crystal  symmetry  method  shear modulus G [GPa]  Young modulus [GPa]
Mg₂HgZn₂Se₅  I-4m2, no. 119  r²SCAN+rVV10  20  53
Sr₃MnTiO₇  I4mm, no. 107  r²SCAN+U  95  235